Compound; System; Theory; Result
gaseous BMe2(nBu); -; PBE0-D3(BJ); "min. d(B-C) (central atom–ligand) 1.568 angstrom; max. B-C bond length (central atom to ligand) 1.571 angstrom; q_IAO of the central B 0.40 e; QTAIM charge on the central B 2.00 e"
gaseous BMe2(OH2)⁻; singlet, in loosely held pieces, anion of: aquadimethylboron; ωB97X-D3(BJ); "minimum internuclear distance r_min(B–C) 1.606 angstrom; B–O distance 3.102 angstrom"
gaseous BMe2(OSiH3)⁺; doublet, cation of: dimethyl(siloxy)borane; ωB97X-D3(BJ); "minimum center–ligand bond length r(B–C) 1.635 angstrom; largest B–C separation between centre and ligand 1.687 angstrom; B–O distance 1.273 angstrom; θ_C-B-C 107 °; smallest carbon–boron–oxygen angle 124 °; widest angle at boron between B–C and B–O bonds 130 °"
gaseous BMe2(dmp); dmp: 3-dimethylaminopropyl; PBE0-D3(BJ); "min. d(B-C) (central atom–ligand) 1.620 angstrom; max. B-C bond length (central atom to ligand) 1.636 angstrom; coordination bond length B-N, central atom to ligand 1.704 angstrom; q_IAO of the central B 0.17 e; QTAIM charge on the central B 1.94 e"